amorphous In-Zn-O with In:Zn = 1:2, O atom (of a hydroxyl; neighbours Zn at 1.99 Å (which has 3 O), In at 2.17 Å (6 O), In at 2.30 Å (6 O); H at 1.025 Å; 1.03 Å from the defect) at interstitial H (charge -1; as a hydroxyl; nearest metals Zn at 2.3 Å, Zn at 2.5 Å, In at 2.6 Å, In at 2.6 Å and In at 2.8 Å) by r²SCAN ΔSCF (remark: a learned potential made the glass; it may ionize in a larger cell; metals trap two of the electrons, and in HSE06 such forms are almost never as stable as charge +1; includes a lasting rearrangement of the glass; without the cell's charged background, about 0.2 eV higher per unit of positive charge) -> O 1s chemical shift in binding energy, referenced to the average of all O sites in the defect-free film 1.18 eV
beta-SiC, interstitial N, 3C polytype, charge 0, C2v symmetry, local vibrational mode: the 3rd highest of 4 by r2SCAN -> proportion of the vibrational mode's kinetic energy localised on the nitrogen of the defect 0.72, kinetic energy fraction of the mode localized on the larger contributor of the 2 Si neighbors at 1.69 Å from the defect N 0.10, kinetic energy fraction of the mode localized on the smaller contributor of the 2 Si neighbors at 1.69 Å from the defect N 0.09, fractional contribution to the mode kinetic energy from a C neighbour 1.39 Å away from the N of the defect 0.02, angle between ⟨110⟩ and the displacement of the defect N atom 1 deg
O interstitial near the amorphous Al2O3/amorphous InGaZnO4 interface, 0.5 Å inward from interface 2 in amorphous InGaZnO4, bonded to 1 O + 1 Zn at q = +2 and to 1 Al + 2 In + 1 Zn at q = -2 by HSE06 (remark: one site in one model; includes a wider rearrangement of the stack; not converged with the cell's size; its depth differs with its charge; this method missed its lab check) -> (+1/-2) charge transition level above the VBM of amorphous InGaZnO4 1.55 eV, CTL (+1/-2) depth below the a-InGaZnO4 CBM 1.07 eV, (+1/-2) charge transition level above the VBM of amorphous Al2O3 1.43 eV, CTL (+1/-2) depth below the a-Al2O3 CBM 4.01 eV
A-type La2O3, defect pair of interstitial H and an O vacancy, charge +1, at a 6-fold site of O, D3d symmetry by HSE06 at r²SCAN's lattice (remark: the H fills the vacancy) -> mean H–La distance over 6 neighbors of the defect H atom in a 70-site cell with one k-point 2.820 Å
amorphous In-Ga-O with In:Ga = 1:5, O atom (bonded to 3 Ga; 2.78 Å from the defect) at an O vacancy (charge 0; the missing O was bonded to 1 In and 2 Ga; nearest metals Ga at 1.4 Å, In at 1.7 Å, Ga at 2.6 Å, Ga at 3.5 Å and Ga at 3.5 Å) by LAK on r²SCAN geometries (remark: such values missed their lab check; a learned potential made the glass; includes a lasting rearrangement of the glass) -> electric quadrupole coupling constant C_Q of the O-17 nucleus 4.36 MHz
θ-Al2O3 (space group C2/m, #12), O vacancy, O sublattice position coordinated by 3 Al atoms, mean separation 1.79 Å, total spin magnetization 1 μB (charge state +1), 0 μB (charge state 0), metastable state of the +1 defect by DD-r²SCAN (remark: one charge is never the lowest (negative U); such values missed their lab check) -> E(q = +1, Req of q = 0) − E(q = +1, Req of q = +1) 1.60 eV, Huang-Rhys parameter for charge state +1, from the relaxed geometry of charge state 0 29, 1D effective phonon energy ħΩ, charge +1, +1/0 CCD 47 meV, E(q = 0, Req of q = +1) − E(q = 0, Req of q = 0) 1.65 eV, Huang-Rhys parameter for charge state 0, from the relaxed geometry of charge state +1 28, 1D effective phonon energy ħΩ, charge 0, +1/0 CCD 53 meV
amorphous form of Ga2O3, O atom (bonded to 3 Ga; 3.85 Å from the defect) (the higher in coupling of 2 such) at an O vacancy (charge +2; the missing O was bonded to 3 Ga; nearest metals Ga at 1.7 Å, Ga at 2.1 Å, Ga at 2.8 Å, Ga at 3.1 Å and Ga at 3.6 Å) by HSE06 on r²SCAN geometries (remark: such values missed their lab check; a learned potential made the glass; includes a lasting rearrangement of the glass) -> electric quadrupole coupling constant C_Q of the O-17 nucleus 5.52 MHz
reaction Al(N(CH3)2)3I* → Al(N(CH3)2)3* + I* on Al/Cu-terminated θ-CuAl2(101) by harmonic transition-state theory on optB88-vdW//rev-vdW-DF2 (remark: the same calculation in rev-vdW-DF2 missed its lab check on barriers) -> base-10 logarithm of the forward reaction rate constant in s⁻¹ at 200 °C 7.3, base-10 logarithm of the forward reaction rate constant in s⁻¹ at 300 °C 8.4, base-10 logarithm of the forward reaction rate constant in s⁻¹ at 400 °C 9.1, log10 kb (s⁻¹ per site, unit coverages) at 300 °C 3.2
F-43m phase of SiGe with Cd-for-Ge substitution at 6.25% of the Ge positions (doping level 1.5×10²¹ cm⁻³), ordered alloy, neutral dopants in a periodic supercell, undoped r2SCAN lattice parameters, without SOC by LAK on r²SCAN geometries (remark: the same calculation in HSE06 missed its lab check) -> calculated ΔEg (undoped host, same hole density, jellium background) 0.059 eV, hole optical effective mass (undoped host, same hole concentration, jellium background) 0.410 m_0, unscreened plasma frequency ħω_p (undoped host, same hole density, compensating jellium) 3.14 eV
rhombohedral Bi2Te3 (space group R-3m, #166), interstitial Pd by HSE06 (remark: this charge state isn't settled) -> r_min(Pd–Te), charge state q = +2 2.84 Å, r_min(Pd–Te), charge state q = +1 2.83 Å
amorphous In-Zn oxide (In:Zn = 1:3), Zn atom (bonded to 4 O; 2.76 Å from the defect) at an O vacancy holding one H (charge -1; as H on metal; the missing O was bonded to 1 In and 3 Zn; nearest metals Zn at 1.9 Å, Zn at 2.0 Å, Zn at 2.1 Å, In at 2.2 Å and Zn at 3.1 Å) by LAK on r²SCAN geometries (remark: such values missed their lab check; a learned potential made the glass; it may ionize in a larger cell; metals trap two of the electrons, and in HSE06 such forms are almost never as stable as charge +1) -> nuclear quadrupole coupling constant C_Q of ⁶⁷Zn -23.1 MHz
fluorinated bixbyite In2O3(111), with 3.4 F per nm², ligand transfer F* + SOCl2 → Cl* + SOFCl, which hands Cl to a top In atom (originally bonded to 3 O and 3 F), 1.78 nm² cell by rev-vdW-DF2//r²SCAN+rVV10 (remark: not checked against measurements; the reagent may bind far more strongly at the surface's O) -> binding energy of the reactant on the surface before reaction (negative if bound) -0.72 eV